Calculations on hole carriers in K2CN2 (C2/m) with r²SCAN + SOC yield a peak thermoelectric power factor per relaxation time at 300 K of 19 ×10¹⁰ W/(m K² s), a peak thermoelectric power factor per relaxation time at 600 K of 29 ×10¹⁰ W/(m K² s) and a peak thermoelectric power factor per relaxation time at 900 K of 30 ×10¹⁰ W/(m K² s). With r²SCAN + SOC, we obtain for electrons in ScAlSe3 (Ama2) a peak relaxation-time-normalized power factor at 300 K with S at least 100 μV K⁻¹ in absolute value of 12 ×10¹⁰ W/(m K² s). With HSE06 + SOC, we obtain for n-type carriers in CuBaTeF (P4/nmm) a peak thermoelectric power factor per relaxation time at 300 K of 3.3 ×10¹⁰ W/(m K² s), a peak thermoelectric power factor per relaxation time at 600 K of 8.6 ×10¹⁰ W/(m K² s) and a peak thermoelectric power factor per relaxation time at 900 K of 14 ×10¹⁰ W/(m K² s). With r²SCAN + SOC, we obtain for n-type carriers in Ag2La2O2TeSe (P4mm) a peak thermoelectric power factor per relaxation time at 300 K of 2.1 ×10¹⁰ W/(m K² s), a peak thermoelectric power factor per relaxation time at 600 K of 6.4 ×10¹⁰ W/(m K² s) and a peak thermoelectric power factor per relaxation time at 900 K of 11 ×10¹⁰ W/(m K² s). Calculations on n-type carriers in TiP2S6 (Fdd2) with HSE06 + SOC yield a peak thermoelectric power factor per relaxation time at 300 K of 9.3 ×10¹⁰ W/(m K² s), a peak thermoelectric power factor per relaxation time at 600 K of 9.8 ×10¹⁰ W/(m K² s) and a peak thermoelectric power factor per relaxation time at 900 K of 9.0 ×10¹⁰ W/(m K² s). Calculations on n-type carriers in Bi2Te3 (R3m) with HSE06 + SOC yield a peak thermoelectric power factor per relaxation time at 300 K of 5.4 ×10¹⁰ W/(m K² s), a peak thermoelectric power factor per relaxation time at 600 K of 11 ×10¹⁰ W/(m K² s) and a peak thermoelectric power factor per relaxation time at 900 K of 19 ×10¹⁰ W/(m K² s). Calculations on n-type carriers in AlLiB14 (Imma) with r²SCAN + SOC yield a peak thermoelectric power factor per relaxation time at 300 K of 6.3 ×10¹⁰ W/(m K² s), a peak thermoelectric power factor per relaxation time at 600 K of 17 ×10¹⁰ W/(m K² s) and a peak thermoelectric power factor per relaxation time at 900 K of 29 ×10¹⁰ W/(m K² s). Calculations on hole carriers in La4N2Te2S (C2/m) with HSE06 + SOC yield a peak thermoelectric power factor per relaxation time at 300 K of 6.3 ×10¹⁰ W/(m K² s), a peak thermoelectric power factor per relaxation time at 600 K of 18 ×10¹⁰ W/(m K² s) and a peak thermoelectric power factor per relaxation time at 900 K of 29 ×10¹⁰ W/(m K² s). With HSE06 + SOC, we obtain for hole carriers in SrO3 (Aea2) a peak thermoelectric power factor per relaxation time at 300 K of 5.7 ×10¹⁰ W/(m K² s), a peak thermoelectric power factor per relaxation time at 600 K of 15 ×10¹⁰ W/(m K² s) and a peak thermoelectric power factor per relaxation time at 900 K of 23 ×10¹⁰ W/(m K² s). Calculations on hole carriers in MoBi6O12 (R-3) with r²SCAN + SOC yield a peak relaxation-time-normalized power factor at 300 K with S at least 100 μV K⁻¹ in absolute value of 8.9 ×10¹⁰ W/(m K² s). With r²SCAN + SOC, we obtain for n-type carriers in pyrite-type MgSe2 a peak thermoelectric power factor per relaxation time at 300 K of 28 ×10¹⁰ W/(m K² s), a peak thermoelectric power factor per relaxation time at 600 K of 46 ×10¹⁰ W/(m K² s) and a peak thermoelectric power factor per relaxation time at 900 K of 54 ×10¹⁰ W/(m K² s). Calculations on holes in AgNbO(SeO3)2 (Cmcm) with HSE06 + SOC (remark: The holes are so heavy that they may hop rather than move in bands, which the calculation assumes) yield a peak thermoelectric power factor per relaxation time at 300 K of 9.0 ×10¹⁰ W/(m K² s), a peak thermoelectric power factor per relaxation time at 600 K of 8.3 ×10¹⁰ W/(m K² s) and a peak thermoelectric power factor per relaxation time at 900 K of 6.4 ×10¹⁰ W/(m K² s). Calculations on holes in Ca2AsPO7 (Cm) with r²SCAN + SOC yield a peak thermoelectric power factor per relaxation time at 300 K of 6.5 ×10¹⁰ W/(m K² s), a peak thermoelectric power factor per relaxation time at 600 K of 8.0 ×10¹⁰ W/(m K² s) and a peak thermoelectric power factor per relaxation time at 900 K of 8.6 ×10¹⁰ W/(m K² s). Calculations on hole carriers in Al4SrO7 (Pmn21) with HSE06 + SOC (remark: The holes are so heavy that they may hop rather than move in bands, which the calculation assumes) yield a peak thermoelectric power factor per relaxation time at 300 K of 6.8 ×10¹⁰ W/(m K² s), a peak thermoelectric power factor per relaxation time at 600 K of 8.7 ×10¹⁰ W/(m K² s) and a peak thermoelectric power factor per relaxation time at 900 K of 9.4 ×10¹⁰ W/(m K² s). Calculations on hole carriers in Sr4N2S (Cmcm) with HSE06 + SOC yield a peak thermoelectric power factor per relaxation time at 300 K of 6.0 ×10¹⁰ W/(m K² s), a peak thermoelectric power factor per relaxation time at 600 K of 14 ×10¹⁰ W/(m K² s) and a peak thermoelectric power factor per relaxation time at 900 K of 19 ×10¹⁰ W/(m K² s). Calculations on n-type carriers in AgNa2Sb (Cmcm) with r²SCAN + SOC (remark: The undoped crystal's own electrons and holes change the coefficient by 10 μV/K or more up to 10¹⁸ per cm³ at 900 K, and the second set's often at heavier doping and lower temperature too. Those values hang on the gap, and on giving electrons and holes the same relaxation time. r2SCAN usually makes a gap too narrow. HSE06 gives these bands a gap of 0.99 eV) yield a peak relaxation-time-normalized power factor at 300 K with S at least 100 μV K⁻¹ in absolute value of 7.7 ×10¹⁰ W/(m K² s). With r²SCAN + SOC, we obtain for hole carriers in Cd2SeS (P-4m2) a peak relaxation-time-normalized power factor at 300 K with S at least 100 μV K⁻¹ in absolute value of 8.3 ×10¹⁰ W/(m K² s). Calculations on hole carriers in spinel Rh2MgO4 with HSE06 + SOC yield a peak thermoelectric power factor per relaxation time at 300 K of 23 ×10¹⁰ W/(m K² s), a peak thermoelectric power factor per relaxation time at 600 K of 30 ×10¹⁰ W/(m K² s) and a peak thermoelectric power factor per relaxation time at 900 K of 29 ×10¹⁰ W/(m K² s). With r²SCAN + SOC, we obtain for hole carriers in ScBi3O6 (P21/c) a peak thermoelectric power factor per relaxation time at 300 K of 17 ×10¹⁰ W/(m K² s), a peak thermoelectric power factor per relaxation time at 600 K of 27 ×10¹⁰ W/(m K² s) and a peak thermoelectric power factor per relaxation time at 900 K of 32 ×10¹⁰ W/(m K² s). With r²SCAN + SOC, we obtain for n-type carriers in calcite-type NaNO3 a peak thermoelectric power factor per relaxation time at 300 K of 7.7 ×10¹⁰ W/(m K² s), a peak thermoelectric power factor per relaxation time at 600 K of 17 ×10¹⁰ W/(m K² s) and a peak thermoelectric power factor per relaxation time at 900 K of 25 ×10¹⁰ W/(m K² s). With HSE06 + SOC, we obtain for n-type carriers in ZnBaSi (P63/mmc) a peak thermoelectric power factor per relaxation time at 300 K of 0.37 ×10¹⁰ W/(m K² s), a peak thermoelectric power factor per relaxation time at 600 K of 1.3 ×10¹⁰ W/(m K² s) and a peak thermoelectric power factor per relaxation time at 900 K of 2.9 ×10¹⁰ W/(m K² s). Calculations on hole carriers in CrMgSr2N4 (Pmmn) with r²SCAN + SOC (remark: The undoped crystal's own electrons and holes change the coefficient by 10 μV/K or more up to 10¹⁸ per cm³ at 900 K, and the second set's often at heavier doping and lower temperature too. Those values hang on the gap, and on giving electrons and holes the same relaxation time. r2SCAN usually makes a gap too narrow. HSE06 gives these bands a gap of 1.97 eV) yield a peak thermoelectric power factor per relaxation time at 300 K of 10 ×10¹⁰ W/(m K² s), a peak thermoelectric power factor per relaxation time at 600 K of 29 ×10¹⁰ W/(m K² s) and a peak thermoelectric power factor per relaxation time at 900 K of 42 ×10¹⁰ W/(m K² s). Calculations on hole carriers in SnCdAg2S4 (Pc) with r²SCAN + SOC (remark: The undoped crystal's own electrons and holes change the coefficient by 10 μV/K or more up to 10¹⁸ per cm³ at 900 K, and the second set's often at heavier doping and lower temperature too. Those values hang on the gap, and on giving electrons and holes the same relaxation time. r2SCAN usually makes a gap too narrow. HSE06 gives these bands a gap of 1.59 eV) yield a peak relaxation-time-normalized power factor at 300 K with S at least 100 μV K⁻¹ in absolute value of 10 ×10¹⁰ W/(m K² s). Calculations on n-type carriers in MoS2 (P63/mmc) with HSE06 + SOC yield a peak thermoelectric power factor per relaxation time at 300 K of 16 ×10¹⁰ W/(m K² s), a peak thermoelectric power factor per relaxation time at 600 K of 44 ×10¹⁰ W/(m K² s) and a peak thermoelectric power factor per relaxation time at 900 K of 72 ×10¹⁰ W/(m K² s). With HSE06 + SOC, we obtain for electrons in Bi6O8S (R-3) a peak thermoelectric power factor per relaxation time at 300 K of 9.1 ×10¹⁰ W/(m K² s), a peak thermoelectric power factor per relaxation time at 600 K of 22 ×10¹⁰ W/(m K² s) and a peak thermoelectric power factor per relaxation time at 900 K of 30 ×10¹⁰ W/(m K² s). Calculations on hole carriers in trigonal ZrLi2F6 with r²SCAN + SOC (remark: The holes are so heavy that they may hop rather than move in bands, which the calculation assumes) yield a peak thermoelectric power factor per relaxation time at 300 K of 24 ×10¹⁰ W/(m K² s), a peak thermoelectric power factor per relaxation time at 600 K of 27 ×10¹⁰ W/(m K² s) and a peak thermoelectric power factor per relaxation time at 900 K of 27 ×10¹⁰ W/(m K² s). With r²SCAN + SOC, we obtain for hole carriers in marcasite FeS2 (remark: The undoped crystal's own electrons and holes change the coefficient by 10 μV/K or more up to 10¹⁸ per cm³ at 900 K, and the second set's often at heavier doping and lower temperature too. Those values hang on the gap, and on giving electrons and holes the same relaxation time. r2SCAN usually makes a gap too narrow. HSE06 gives these bands a gap of 2.24 eV) a peak thermoelectric power factor per relaxation time at 300 K of 30 ×10¹⁰ W/(m K² s), a peak thermoelectric power factor per relaxation time at 600 K of 66 ×10¹⁰ W/(m K² s) and a peak thermoelectric power factor per relaxation time at 900 K of 81 ×10¹⁰ W/(m K² s). Calculations on hole carriers in InAgTe2 (P-4m2) with r²SCAN + SOC (remark: The undoped crystal's own electrons and holes change the coefficient by 10 μV/K or more up to 10¹⁸ per cm³ at 300 K, up to 10¹⁹ at 600 K and up to 10²⁰ at 900 K, and the second set's often at heavier doping and lower temperature too. Those values, of which some even have their sign reversed, hang on the gap, and on giving electrons and holes the same relaxation time. r2SCAN usually makes a gap too narrow. HSE06 gives these bands a gap of 0.45 eV) yield a peak relaxation-time-normalized power factor at 300 K with S at least 100 μV K⁻¹ in absolute value of 5.1 ×10¹⁰ W/(m K² s) and a peak relaxation-time-normalized power factor at 600 K with S at least 100 μV K⁻¹ in absolute value of 18 ×10¹⁰ W/(m K² s). Calculations on n-type carriers in TiInSbO6 (P-31c) with r²SCAN + SOC yield a peak thermoelectric power factor per relaxation time at 300 K of 25 ×10¹⁰ W/(m K² s), a peak thermoelectric power factor per relaxation time at 600 K of 44 ×10¹⁰ W/(m K² s) and a peak thermoelectric power factor per relaxation time at 900 K of 46 ×10¹⁰ W/(m K² s). With r²SCAN + SOC, we obtain for holes in Ca3Te2Se (Immm) a peak thermoelectric power factor per relaxation time at 300 K of 3.8 ×10¹⁰ W/(m K² s), a peak thermoelectric power factor per relaxation time at 600 K of 12 ×10¹⁰ W/(m K² s) and a peak thermoelectric power factor per relaxation time at 900 K of 23 ×10¹⁰ W/(m K² s). Calculations on hole carriers in Zr2HfCa3N6 (C2/m) with HSE06 + SOC yield a peak thermoelectric power factor per relaxation time at 300 K of 5.7 ×10¹⁰ W/(m K² s), a peak thermoelectric power factor per relaxation time at 600 K of 17 ×10¹⁰ W/(m K² s) and a peak thermoelectric power factor per relaxation time at 900 K of 36 ×10¹⁰ W/(m K² s). With r²SCAN + SOC, we obtain for n-type carriers in CdCu2GeTeSe3 (Cm) (remark: The undoped crystal's own electrons and holes change the coefficient by 10 μV/K or more up to 10¹⁸ per cm³ at 600 K and up to 10¹⁹ at 900 K, and the second set's often at heavier doping and lower temperature too. Those values hang on the gap, and on giving electrons and holes the same relaxation time. r2SCAN usually makes a gap too narrow. HSE06 gives these bands a gap of 0.72 eV) a peak thermoelectric power factor per relaxation time at 300 K of 2.8 ×10¹⁰ W/(m K² s), a peak thermoelectric power factor per relaxation time at 600 K of 9.7 ×10¹⁰ W/(m K² s) and a peak thermoelectric power factor per relaxation time at 900 K of 18 ×10¹⁰ W/(m K² s).